DFT results

crystal & space group & observed & method & remark & net magnetization [μB/atom] \\
\hline
CoIr2B2 & R-3m & - & r2SCAN meta-GGA & - & 0.2 \\
Ca3 O9 Sc4 & No. 38 & - & r2SCAN meta-GGA & - & 0.0 \\
F11 H8 N3 O2 Zn8 & No. 6 & - & HSE06 hybrid DFT & - & 0.0 \\
Hf3 Mo1 N4 & No. 221 & - & r2SCAN meta-GGA & - & 0.2 \\
O26 Sr27 & No. 225 & - & HSE06 hybrid DFT & - & 0.0 \\
Pd3 Ta2 Te5 & No. 62 & - & rev-vdW-DF2 & - & 0.0 \\
Ge1 In16 S16 Te7 & No. 35 & - & HSEsol & - & 0.0 \\
Al4 As4 Ga3 P2 Sb1 & No. 44 & - & r2SCAN meta-GGA & - & 0.0 \\
Na2SrGeSb2(PO4)6 & C2/c & - & DFT (PBEsol) & - & 0.0 \\
Ag16 Hf1 O48 Ta14 U1 & No. 146 & - & r2SCANh & - & 0.0 \\
Ba4 Rh1 Ru3 Sb4 Sc8 & No. 65 & - & r2SCAN+rVV10 & - & 0.0 \\
(CO2)2(SO3) & C2 & - & r2SCAN+rVV10 & - & 0.0 \\
F1 Tl1 & No. 221 & - & r2SCAN meta-GGA & - & 0.0 \\
GaAl3O6 & Pc & - & HSE06 hybrid DFT & - & 0.0 \\
Cu3Zn2Al & P-3m1 & - & r2SCAN meta-GGA & - & 0.0 \\
Ge1 Te2 & No. 14 & - & r2SCAN+D4 & - & 0.0 \\
NaLaTiO4 & P4/nmm & - & r2SCAN meta-GGA & - & 0.0 \\
Cs1 I4 Li3 & No. 63 & - & r2SCAN meta-GGA & - & 0.0 \\
LiRuAl2 & P4/mmm & - & r2SCAN meta-GGA & - & 0.0 \\
Al8NbMo3N16H8 & Pmm2 & - & r2SCAN meta-GGA & - & 0.0 \\
N8 Sc4 Zr3 & No. 166 & - & r2SCAN meta-GGA & - & 0.0 \\
Na1 O3 Ru1 & No. 148 & - & r2SCAN meta-GGA & - & 0.0 \\
Mo1 O48 Sn16 Ta1 Zr6 & No. 162 & - & r2SCAN meta-GGA & the magnetic order is undecided & 0.0 \\
Y2Co14B & P42/mnm & saturation moment per atom 1.08 μB (295 K) & r2SCAN meta-GGA & - & 1.3 \\
Gd7 H1 O15 Sc8 Sr1 & No. 8 & - & r2SCAN meta-GGA & the magnetic order is undecided & 0.2 \\
Fe5 O21 Sr9 W1 & No. 12 & - & r2SCAN+U & the magnetic order is undecided & 0.3 \\
Na3 S2 Se1 & No. 150 & - & r2SCAN+rVV10 & - & 0.0 \\
Al2 Ga1 Se3 & No. 147 & - & r2SCAN+D4 & - & 0.0 \\
Ge2 Pd6 S1 & No. 189 & - & r2SCAN+rVV10 & - & 0.0 \\
Co3 Ga1 Lu2 & No. 166 & - & r2SCAN meta-GGA & the magnetic order is undecided & 0.6 \\
Au4 Br1 F47 P8 Sb4 & No. 1 & - & HSE06+D3 & - & 0.0 \\
Ca3 O7 Zr2 & No. 36 & - & r2SCAN meta-GGA & - & 0.0 \\